formula & symmetry & system & theory & remark & result \\
\hline
clean mixed-dimer InP(001)-(2×4) surface & - & reaction AsH3(g) → AsH2* + H* (dissociative adsorption; AsH2 goes to the In atom and H to the P atom) at the two atoms of one dimer (bare In and bare P), 2.77 nm² cell & r²SCAN+rVV10 & - & transition-state Bader charge of the reacting In atom 0.46 e; transition-state Bader charge of the reacting P atom -0.80 e; transition-state Bader charge of the reacting As atom 0.32 e; transition-state Bader charge of the reacting H atom 0.02 e \\
cubic C & Fd-3m & in tension along [221], other stresses relaxed & r2SCAN & - & E_strain at tensile strain ε = 1% 2.0 meV/atom; E_strain at tensile strain ε = 2.5% 12.5 meV/atom; E_strain at tensile strain ε = 5% 47.3 meV/atom; E_strain at tensile strain ε = 7.5% 100.3 meV/atom; E_strain at tensile strain ε = 10% 166.9 meV/atom; E_strain at tensile strain ε = 12.5% 242.6 meV/atom \\
diamond cubic Si & Fd-3m & In on Si's site next to interstitial Fe, charge +1, spin 2, about Cs symmetry, nucleus: Si with 4 Si at 2.36 Å, 5.93 Å from the atom with the most spin, mean of 2 alike & HSE06 & the isotropic part lacks core polarization & isotropic part of the ²⁹Si hyperfine tensor -3.27 MHz; silicon-29 dipolar hyperfine coupling constant (A∥ − A_iso)/2 -0.69 MHz \\
thermal ALD of NiSi on Ni/Si-terminated NiSi(111) from Ni(dmap)2, then SiH2Cl2 & - & doses: 10 Pa for 2 s then 100 Pa for 10 s, with 5 s purges, dmap: 1-dimethylamino-2-propoxide & a mean-field microkinetic model on RPBE//rev-vdW-DF2 (worse than guessing on published processes) & this model missed its lab check; the precursor already loosens a ligand as it lands; the model has no sink for the precursor's carbon, so any that stays limits growth; saturation is unsure, as dense layers rebuild the surface; no growth of NiSi, with solid SiO2 favoured; that may be false, as this functional puts deposition too far uphill & net Ni growth per cycle at 100 °C 0.00 atoms/nm²; net Si growth per cycle at 100 °C 0.00 atoms/nm² \\
amorphous oxide with a metal composition of In:Ga:Zn = 2:1:2 & - & Zn atom (bonded to 4 O; 3.55 Å from the defect) at an O vacancy (charge +2; the missing O was bonded to 2 In and 2 Zn; nearest metals Zn at 1.8 Å, In at 2.3 Å, Zn at 2.9 Å, In at 2.9 Å and Zn at 3.2 Å) & HSE06 on r²SCAN geometries & such values missed their lab check; a learned potential made the glass; the sign means little, as η is near 1 & ⁶⁷Zn quadrupolar coupling constant C_Q -15.6 MHz \\
Ru4 cluster adsorbed on the bare theta-TaN(0001) surface with Ta termination & - & unreacted with the surface & r²SCAN+rVV10 & this method missed its lab check; a larger cell may hold a lower, longer shape; the slab's magnetism may be an artefact & energy of the heaped or upright form less the flat-lying form 2.96 eV \\
O-vacancy defect in a-In-Ga-Zn-O of metal composition In:Ga:Zn = 1:1:2 (atomic) & - & 162-atom sample no. 2 & HISS + transition-state theory with r²SCAN prefactors & a learned potential made the glass; not checked against measurements; the highest saddle's energy is only estimated & lg(D / cm² s⁻¹) at 100 °C, Fermi level at EC, with trapping at charge 0 -26.3; lg(D / cm² s⁻¹) at 200 °C, Fermi level at EC, with trapping at charge 0 -20.9; lg(D / cm² s⁻¹) at 300 °C, Fermi level at EC, with trapping at charge 0 -17.5; lg(D / cm² s⁻¹) at 400 °C, Fermi level at EC, with trapping at charge 0 -15.1 \\
gallium zinc oxide (amorphous, 1 Ga per 5 Zn) & - & O atom (bonded to 1 Ga and 2 Zn; 3.86 Å from the defect) at interstitial H (charge +1; as a hydroxyl; nearest metals Zn at 2.4 Å, Zn at 2.6 Å, Zn at 2.6 Å, Zn at 3.0 Å and Ga at 3.0 Å) & r2SCAN & such values missed their lab check; a learned potential made the glass & ¹⁷O quadrupole coupling C_Q (eQV_zz/h) 4.98 MHz; quadrupolar asymmetry parameter ηQ 0.61 \\